Calculated properties

With DFT (PBEsol), we obtain for Ru₇Co (space group Fm3̄m) a near-Fermi-level density of states (DOS, window half-width ≈ 0.2 eV) of 1.052 states/eV per atom, a Hill-averaged shear modulus GH of 205.4 GPa, a Hill Young's modulus EH of 511.2 GPa, an elastic stiffness c11 of 530.0 GPa, an elastic stiffness c12 of 235.1 GPa and an elastic stiffness c44 of 256.5 GPa.

With HSE06 hybrid DFT, we obtain for V₅Ru (space group Cmmm) (+0.75% biaxial strain in the (100) plane) a near-Fermi-level density of states (DOS, window half-width ≈ 0.2 eV) of 0.694 states/eV per atom, a ΔE vs. the undeformed cell of 1.154 meV atom⁻¹ and an average of the two in-plane principal stresses (tension taken as positive) of 1.696 GPa.

Calculations on W₂Mo₃ (space group R3̄m) with MS1 yield a near-Fermi-level density of states (DOS, window half-width ≈ 0.2 eV) of 0.498 states/eV per atom.

Calculations on Sn₅Si₂C (space group P3m1) (at 2 GPa) with optB86b-vdW yield a near-Fermi-level density of states (DOS, window half-width ≈ 0.2 eV) of 0.270 states/eV per atom.

With AM05, we obtain for SrCu₅ (space group F4̄3m) (on the lattice of SrAu5) a near-Fermi-level density of states (DOS, window half-width ≈ 0.2 eV) of 0.491 states/eV per atom.

With BLYP, we obtain for Mg₂YAs₂ (space group P3̄m1) a near-Fermi-level density of states (DOS, window half-width ≈ 0.2 eV) of 0.400 states/eV per atom.

With MVS, we obtain for L12 FePt₃ (-1.6% biaxial strain in the (001) plane) (remark: not the ground state) a near-Fermi-level density of states (DOS, window half-width ≈ 0.2 eV) of 0.611 states/eV per atom, an average band velocity magnitude at EF of 4.451 10⁵ m/s, a spin polarization near the Fermi level of -53.11 % and a maximum site-projected spin moment of 3.502 μB. As measured, unstrained FePt3 (Cu3Au type, Pm-3m) has an ordered moment of 3.3 μB (for Fe, 0 K, saturation moment).

With v2-sregTM, we obtain for GeSn₄C (space group Cm) a near-Fermi-level density of states (DOS, window half-width ≈ 0.2 eV) of 0.135 states/eV per atom.

With DFT (PBEsol), we obtain for Mg₂RuGa (space group Imm2) a near-Fermi-level density of states (DOS, window half-width ≈ 0.2 eV) of 0.253 states/eV per atom, an average band velocity magnitude at EF of 5.226 10⁵ m/s, a Hill-averaged shear modulus GH of 60.66 GPa, a Hill Young's modulus EH of 147.7 GPa, a direction-averaged Drude plasma frequency of 3.466 eV and an orientation-averaged ρλ product of 23.12 10⁻¹⁶ Ω m².

With BEEF-vdW, we obtain for SrHgSn (space group P6₃mc) (+2% uniaxial strain along [0001]) a near-Fermi-level density of states (DOS, window half-width ≈ 0.2 eV) of 0.213 states/eV per atom, a ΔE vs. the undeformed cell of 0.813 meV atom⁻¹ and a σ (uniaxial, tension positive) of 0.442 GPa.

With DFT (PBEsol), we obtain for Mg₂LaCu (space group F4̄3m) a near-Fermi-level density of states (DOS, window half-width ≈ 0.2 eV) of 0.450 states/eV per atom, an average band velocity magnitude at EF of 3.574 10⁵ m/s, a Hill-averaged shear modulus GH of 22.53 GPa, a Hill Young's modulus EH of 58.87 GPa, an elastic stiffness c11 of 76.38 GPa and an elastic stiffness c12 of 37.98 GPa.

With PBEsol+SOC, we obtain for CaLaPt₂Zn₂ (space group P3̄m1) (remark: doubtful) a near-Fermi-level density of states (DOS, window half-width ≈ 0.2 eV) of 0.518 states/eV per atom.

Calculations on Ru₅Al (space group P6̄m2) with rev-vdW-DF2 yield a near-Fermi-level density of states (DOS, window half-width ≈ 0.2 eV) of 0.753 states/eV per atom.

Calculations on Ag₄SrAs₂ (space group R3̄m) with HISS yield a near-Fermi-level density of states (DOS, window half-width ≈ 0.2 eV) of 0.026 states/eV per atom.

With BLYP, we obtain for SrNi₂Ga₃ (space group P6/mmm) a near-Fermi-level density of states (DOS, window half-width ≈ 0.2 eV) of 0.747 states/eV per atom.

Calculations on MgAgZn (space group Imma) with mBEEF yield a near-Fermi-level density of states (DOS, window half-width ≈ 0.2 eV) of 0.250 states/eV per atom.

Calculations on CaAg₂In (space group Fm3̄m) with DFT (PBEsol) yield a near-Fermi-level density of states (DOS, window half-width ≈ 0.2 eV) of 0.427 states/eV per atom, a direction-averaged Drude plasma frequency of 6.327 eV and an orientation-averaged ρλ product of 11.22 10⁻¹⁶ Ω m².

With DFT-LDA, we obtain for TaIrPtNi (space group I4̄m2) a near-Fermi-level density of states (DOS, window half-width ≈ 0.2 eV) of 0.732 states/eV per atom and an average band velocity magnitude at EF of 3.366 10⁵ m/s.

With vdW-DF-cx, we obtain for Sb3AlN3P (space group P3m1) (on the lattice of In3AlN3P) a near-Fermi-level density of states (DOS, window half-width ≈ 0.2 eV) of 0.346 states/eV per atom.

With r²SCAN+SOC, we obtain for BaHfBi₂ (space group R3̄m) (+2% biaxial strain in the (0001) plane, other dimensions held) a near-Fermi-level density of states (DOS, window half-width ≈ 0.2 eV) of 0.229 states/eV per atom, an average band velocity magnitude at EF of 5.293 10⁵ m/s, a ΔE vs. the undeformed cell of 8.581 meV atom⁻¹ and an average of the two in-plane principal stresses (tension taken as positive) of 1.940 GPa.

With HSE06 hybrid DFT, we obtain for IrGe₂ (space group P6/mmm) a near-Fermi-level density of states (DOS, window half-width ≈ 0.2 eV) of 0.627 states/eV per atom and an E − E(Fm3̄m) of 900.1 meV atom⁻¹.

With HSE12, we obtain for IrAl7 (space group Cmmm) a near-Fermi-level density of states (DOS, window half-width ≈ 0.2 eV) of 0.239 states/eV per atom.

With SCAN, we obtain for D022 TaAl₃ a near-Fermi-level density of states (DOS, window half-width ≈ 0.2 eV) of 0.153 states/eV per atom and an average band velocity magnitude at EF of 3.389 10⁵ m/s.

Calculations on LaCuAs (space group P-6m2) with r2SCAN meta-GGA yield a near-Fermi-level density of states (DOS, window half-width ≈ 0.2 eV) of 0.736 states/eV per atom, an average band velocity magnitude at EF of 3.034 10⁵ m/s, a direction-averaged Drude plasma frequency of 3.197 eV, an ab-plane unscreened plasma frequency of 3.371 eV, a Drude plasma energy ħω_p along the c axis of 2.818 eV and an orientation-averaged ρλ product of 17.71 10⁻¹⁶ Ω m².

With BLYP, we obtain for Ba₂SnBiO₆ (space group Fm3̄m) a near-Fermi-level density of states (DOS, window half-width ≈ 0.2 eV) of 0.114 states/eV per atom.

With WC, we obtain for Sc₃Zr (space group P4/mmm) a near-Fermi-level density of states (DOS, window half-width ≈ 0.2 eV) of 1.629 states/eV per atom and an average band velocity magnitude at EF of 2.171 10⁵ m/s.

Calculations on TiTaNb₂W₄ (space group C2/m) with rev-vdW-DF2 yield a near-Fermi-level density of states (DOS, window half-width ≈ 0.2 eV) of 0.994 states/eV per atom.

Calculations on Ni₂Ag₂Zn (space group I4/mmm) with WC yield a near-Fermi-level density of states (DOS, window half-width ≈ 0.2 eV) of 0.398 states/eV per atom.

Calculations on HfNiP (space group P6̄m2) with HSE06 hybrid DFT yield a near-Fermi-level density of states (DOS, window half-width ≈ 0.2 eV) of 0.428 states/eV per atom and an average band velocity magnitude at EF of 5.274 10⁵ m/s.

With HSE06 hybrid DFT, we obtain for Sc₂TeSe (space group P6₃/mmc) a near-Fermi-level density of states (DOS, window half-width ≈ 0.2 eV) of 0.274 states/eV per atom.

Calculations on ScRhAu₂ (space group P4/mmm) (-3% uniaxial strain along [110]) with mBEEF yield a near-Fermi-level density of states (DOS, window half-width ≈ 0.2 eV) of 0.113 states/eV per atom and a σ (uniaxial, tension positive) of -6.973 GPa.

Calculations on CaNi₂Al (space group R3̄m) with rSCAN yield a near-Fermi-level density of states (DOS, window half-width ≈ 0.2 eV) of 0.576 states/eV per atom and an average band velocity magnitude at EF of 4.788 10⁵ m/s.